Calculated properties

compound  symmetry  system  functional  remark  result
a free-standing (010) film of 7 cation layers cut from monoclinic (P21/c) Hf0.5Zr0.5O2  -  Hf and Zr in alternate planes, bare  r²SCAN+rVV10  not checked against measurements  surface energy (mean of both faces) 1.72 J/m²; energy relative to the bulk monoclinic (P21/c) phase 406.5 meV per cation; magnitude of the difference between its faces' vacuum levels 0.02 eV
pristine W(110)  -  reaction Mo(NtBu)2(NMe2)2 → Mo(NtBu)(NMe2)2* + NtBu* (Mo(NtBu)2(NMe2)2 = bis(tert-butylimido)bis(dimethylamido)molybdenum) at a full inhibitor layer of butylphosphonic acid (bound by BuPO3H2 → PC4H10O3* + ½ H2; 5.4 per nm²), 1.48 nm² supercell, gas pressure 10 Pa  transition-state theory on rev-vdW-DF2//r²SCAN+rVV10  not checked against measurements; a structure isn't fully relaxed; a surface atom is drawn up, over an unknown barrier; from a constrained structure, not a true saddle; its electronic state is in doubt; the final products' energy is unknown; the inhibitors move aside, over an unknown barrier; the top may be a constrained point on the way into the layer; with estimated vibrations  log10 of the net rate per site in s⁻¹, ignoring competing reactions (150 °C) -131.4; log10 of the net rate per site in s⁻¹, ignoring competing reactions (250 °C) -107.6; log10 of the net rate per site in s⁻¹, ignoring competing reactions (350 °C) -91.3
wurtzite GaN doped with 16.7% Y on the cation sites  -  (0001) film, +3% biaxial strain, one Ga40Y8N48 SQS, single-domain  GGA-PBEsol  the same calculation in r2SCAN+rVV10 missed its lab check  piezoelectric constant d33,f of a clamped film (along its normal) 8.33 pm/V
monoclinic hafnium oxide  P2_1/c  Re substitutional on Hf (Re_Hf), total magnetic moment 3 μB for q = -2 and 2 μB for q = -3, metastable configuration at q = -3  DD-r²SCAN  one charge is never the lowest (negative U); the spin is unsure; the host also self-traps holes; such values missed their lab check  emission width at 0 K (hole capture at charge -3) 0.48 eV
ruthenium aluminide (RuAl)  Pm-3m  step along [010] on the Al-terminated (100) surface, one-layer step without reconstruction, taken from a (401) vicinal with 11.9 Å terraces, most stable PBEsol edge at the centre of the chemical potential window, lowest coordination at Al (CN 6), 0.5 more Al per period along the step than bulk and terraces account for  GGA-PBEsol  such dipoles came out smaller than the few measured ones  step dipole moment per period (positive if it lowers the work function) -0.450 D
amorphous Al2O3 with 7.2 F per nm²  -  Cl atom (bonded to B, and to Al of the surface; Cl-B 2.08 Å, Cl-surface Al 2.25 Å) of intact adsorbed BCl3, coverage 0.90 per nm²  PBEsol ΔSCF on r²SCAN+rVV10 geometries  not checked against measurements; one small patch, and a learned potential made the glass; the surface is metastable, as it has a lower form; partly dissociated, with a bond stretched by over 18%; at best metastable, as a reacted form is lower; a bond of the surface opens  core-level Cl 2p3/2 binding-energy shift (relative to Cl bonded to B in gaseous BCl3) -0.71 eV
N on O's site in amorphous Ga-Zn oxide (Ga:Zn = 5:1)  -  at an O site originally bonded to Ga at 1.80 Å, Ga at 1.83 Å, Zn at 2.03 Å  HSE  a learned potential made the glass; not checked against measurements, and a related check on crystals missed; a single hole may be bound too weakly; one site in one model  effective correlation energy U -0.12 eV
amorphous InGaZnO4  -  Zn atom (bonded to 4 O; 3.76 Å from the defect) at an O vacancy holding two H (charge +2; as one H on metal and a hydroxyl; the missing O was bonded to 3 In and 1 Ga; nearest metals In at 2.1 Å, In at 2.2 Å, Ga at 2.3 Å, In at 2.4 Å and Ga at 3.4 Å)  r²SCAN  not checked against measurements; a learned potential made the glass; without the cell's charged background, about 0.2 eV higher per unit of positive charge; with the core hole its sign may differ  initial-state Zn 1s binding-energy shift (relative to its element's mean in the defect-free film) -0.16 eV; initial-state Zn 1s binding-energy shift (relative to the same atom without the defect) -0.08 eV
interstitial Li in amorphous TiO2  -  q = +1, mean over supercells  r²SCAN  a learned potential made the glass  Bader charge of Li (at the transition state of migration) 0.88 e; net spin moment (at the transition state of migration) 0 μB; distance from Li to its nearest atom (at the transition state of migration) 1.71 Å; strain energy of the glass (at the transition state of migration) 0.96 eV
pristine Ru(0001)  -  reaction HfCp2Cl2 → C10H9Cl2Hf* + H* (by C-H scission; HfCp2Cl2 = dichlorobis(cyclopentadienyl)hafnium) at a full inhibitor layer of (dimethylamino)trimethylsilane (bound by SiMe3(NMe2) → SiC5H14N* + ½ H2; 1.9 per nm²), 1.57 nm² supercell, gas pressure 10 Pa  transition-state theory on rev-vdW-DF2//r²SCAN+rVV10  not checked against measurements; an unconfirmed saddle; the inhibitors move aside, over an unknown barrier; with estimated vibrations  Arrhenius activation energy of the reaction from the adsorbed state (250 °C) 0.17 eV; log10 of the rate constant of the reaction from the adsorbed state in s⁻¹ (250 °C) 10.6; log10 of the reverse rate constant in s⁻¹ (250 °C) 7.5; log10 of the reaction probability per collision (250 °C) -3.4
wurtzite AlN with Ga on 8.33% of the cation sites and Gd on 8.33% of the cation sites  -  stress-free, one quasi-random Al40Ga4Gd4N48 cell, single domain  HSE  not checked against measurements  elastic constant C11 349 GPa; elastic constant C12 137 GPa; elastic constant C13 113 GPa; elastic constant C33 335 GPa; elastic constant C44 101 GPa
quartz (silica)  P3_221  pair made of a H interstitial and a N substitutional on O (H_i–N_O), charge -1, spin 1/2, about C1 symmetry, nucleus: O with 2 Si at 1.60 to 1.62 Å, 3.63 Å from the atom with the most spin  HSE  this charge is never the stable one  isotropic ¹⁷O hyperfine coupling a -12.6 MHz; axial ¹⁷O hyperfine coupling b (A∥ = a + 2b) -0.40 MHz; quadrupole coupling eQVzz/h of ¹⁷O -5.29 MHz; field-gradient asymmetry η 0.27; net spin on the atom (in its Voronoi cell) 0.006 electrons; net s spin on the atom (in its PAW sphere) 0.001 electrons
initially bare NiSi(010), in the setting Pnma, whose b is the shortest axis, after adsorbing 0.9 Br per nm²  -  reaction Br(g) → Br(surface), 1.13 nm² cell  r²SCAN+rVV10  not checked against measurements; the starting surface has a lower form  mean reaction energy (from zero up to this coverage) -3.41 eV
titanium carbide (TiC)  Fm-3m  Ag substitutional on Ti (Ag_Ti)  PBEsol on r²SCAN geometries  not checked against measurements  solution energy (against bulk Ag and bulk Ti) 7.42 eV
Si(100)-2×1 saturated with one OH and one H per dimer (OH groups aligned on one side of the row)  -  band of the bend of SiH bonded to three Si (4 modes per cell) at the reacting site before the step O-H* + MoO2Cl2 → O-MoO2Cl* + HCl, in-plane cell area of 1.2 nm²  GGA-PBEsol  not checked against measurements  infrared intensity (per cell, field normal to the surface) 0.4 km/mol
AlPd  P2_13  (100)-oriented surface, outer planes as cut: AlPd/AlPd/Al/Pd at depths of 0.0/1.5/2.4/2.5 Å  rev-vdW-DF2  not checked against measurements  surface energy 2.09 J/m²
zinc telluride (ZnTe)  F-43m  twin lamella with a thickness of 3d (d = interplanar spacing) on (111), for the pair of bounding faces  PBEsol on r²SCAN geometries  not checked against measurements  fault energy 20.8 mJ/m²
dissociation of adsorbed Nb(N(CH3)2)4 into adsorbed Nb(N(CH3)2)3 and N(CH3)2 on Si-terminated NbSi2(10-12)  -  -  RPBE//rev-vdW-DF2  this method puts whole depositions too far uphill  reaction energy (each species adsorbed separately) -2.11 eV
TiO2 in the rutile structure  -  (111) film strained 50% of the way to the lattice of SnO2, space group Cc, the ideal rutile cell's axes a ≤ b, single domain at 0 K and fixed strain  LDA  the same calculation in r2SCAN+rVV10 missed its lab check; the cell is polar, so this may be a frozen ferroelectric's response; undoped rutile TiO2 comes out much too soft  permittivity between fields of ±1 MV/cm (normal to the film) 246; polarization induced by 1 MV/cm (normal to the film, in the stiffer sense) 21.33 μC/cm²; energy density stored at 1 MV/cm (normal to the film, in the stiffer sense) 9.69 J/cm³
lone H adatom on free-standing phosphorene-like (puckered) monolayer SnS  -  -  HSE  such sites, shapes and spins missed their lab check  net spin moment (charge +1) 0.0 μB; distance from the H atom to its nearest neighbour, S (charge +1) 1.35 Å; height of the H atom above the sheet's outer atomic plane (charge +1) 0.47 Å; Bader charge of the H atom (charge +1) -0.01 e; net spin moment (charge 0) 1 μB; distance from the H atom to its nearest neighbour, Sn (charge 0) 1.79 Å
asymmetric 35.4° grain boundary (1 -4 1)/(-11 -4 5) (Σ27) in fcc Al  -  -  r²SCAN  -  radius of the largest interstitial hole, to the nearest nucleus 2.31 Å
reaction Sc(CH3NC(CH3)NCH2)Cp2* → ScCp2* + CH3NC(CH3)NCH2* on Al/Sc-terminated Al3Sc(111)  -  -  optB88-vdW//rev-vdW-DF2  this method puts whole depositions too far uphill  reaction energy (each species adsorbed separately) -0.31 eV
amorphous oxide of In and Ga in the atomic ratio 1:5  -  Ga atom (bonded to 4 O at 1.81 to 1.87 Å), no defects, quench #1  r²SCAN  such values missed their lab check; a learned potential made the glass  quadrupole coupling C_Q of ⁷¹Ga -15.0 MHz; field-gradient asymmetry η 0.39
clean, distorted cubic TaN(100) surface  -  surface Ta atom (bonded to 5 N, and to Cl of the adsorbate; level with the adsorbate-free surface's top heavy atom) beside reacted Cl2 (split into 2 × Cl (on Ta)), areal coverage of 0.65 per square nanometer  PBEsol ΔSCF on r²SCAN+rVV10 geometries  its lab check passed, but had no case like this; the thin slab distorts; the surface is metastable, as it has a lower form; the slab is probably too thin, so it may be 0.4 eV off; its calibration, in a metal, may not carry over; other products may be lower  core-level Ta 4f7/2 binding energy (from the Fermi level, calibrated to one measured line) 24.02 eV